crystal; symmetry; case; method; remark; result
YNb3Fe8; P3m1, #156; -; DFT-r2SCAN; -; "electronic DOS in a window of about ±0.4 eV centered on the Fermi energy 0.780 states/eV per atom; electron spin polarization in an energy window around EF 18.95 %; largest local magnetic moment (spin contribution) 2.660 μB"
TiMoSiC3; P3m1, #156; neutral vacancy on the titanium sublattice (site 2 of 2), 48-atom supercell; DFT (LDA); -; electronic DOS in a window of about ±0.4 eV centered on the Fermi energy 0.252 states/eV per atom
FeAlGe; I4mm; neutral Al-on-Ge antisite, 27-atom cell; DFT-PBEsol; -; "electronic DOS in a window of about ±0.4 eV centered on the Fermi energy 0.287 states/eV per atom; electron spin polarization in an energy window around EF 26.12 %; total spin magnetic moment of the cell 7.984 μB; largest local magnetic moment (spin contribution) 1.047 μB"
SrIn4Ga3; P4/mmm, #123; neutral hydrogen interstitial, 32-atom supercell; BEEF-vdW; -; electronic DOS in a window of about ±0.4 eV centered on the Fermi energy 0.355 states/eV per atom
AuCu2GaTe4; I-42m, #121; neutral vacancy on the tellurium sublattice, 32-atom supercell; DFT-r2SCAN; -; electronic DOS in a window of about ±0.4 eV centered on the Fermi energy 0.480 states/eV per atom
Sr2MgIr4Sb3; C222, #21; -; DFT-HSE06; -; electronic DOS in a window of about ±0.4 eV centered on the Fermi energy 0.395 states/eV per atom
TaW3SSe7; Cm; -; DFT-r2SCAN; doubtful: a reported test of magnetic order or of stability may not show what is said of it; electronic DOS in a window of about ±0.4 eV centered on the Fermi energy 0.258 states/eV per atom
La4InTe3; I4/mmm, #139; lead at the indium position, 1 out of 4; DFT-PBEsol; -; electronic DOS in a window of about ±0.4 eV centered on the Fermi energy 0.517 states/eV per atom
ordered NpAs0.75P0.25; Im-3m, #229; -; LDA+SOC; -; "electronic DOS in a window of about ±0.4 eV centered on the Fermi energy 2.442 states/eV per atom; largest local magnetic moment (spin contribution) 3.181 μB; largest absolute orbital contribution to an atom's magnetic moment 2.545 μB"
Na2PdNiO4; P2/m, #10; -; AM05; -; "electronic DOS in a window of about ±0.4 eV centered on the Fermi energy 0.376 states/eV per atom; electron spin polarization in an energy window around EF 18.63 %; largest local magnetic moment (spin contribution) 1.411 μB"
Sc2Ni3Si; P6_3/mmc, #194; neutral vacancy on the scandium sublattice, 36-atom supercell; DFT-PBEsol; -; electronic DOS in a window of about ±0.4 eV centered on the Fermi energy 0.607 states/eV per atom
HfZrCN; P3m1, #156; molybdenum at the hafnium position (next to 6 C), 1 out of 8; DFT-HSE06; -; electronic DOS in a window of about ±0.4 eV centered on the Fermi energy 0.240 states/eV per atom
Ta4NbW11; P-4m2, #115; -; r²SCAN+SOC; -; electronic DOS in a window of about ±0.4 eV centered on the Fermi energy 0.454 states/eV per atom
La2MnAu3Ge4; P-4m2; neutral Au-on-Ge antisite (site 2 of 3), 30-atom cell; DFT-r2SCAN; -; "electronic DOS in a window of about ±0.4 eV centered on the Fermi energy 0.323 states/eV per atom; electron spin polarization in an energy window around EF 7.97 %; total spin magnetic moment of the cell 12.47 μB; largest local magnetic moment (spin contribution) 4.085 μB"
Nb3B2; P4/mbm; -; mBEEF; -; electronic DOS in a window of about ±0.4 eV centered on the Fermi energy 0.300 states/eV per atom
Hf3Ir5B2; P4/mbm, #127; iron at the iridium position (4-fold site), 1 out of 20; DFT (LDA); -; electronic DOS in a window of about ±0.4 eV centered on the Fermi energy 0.328 states/eV per atom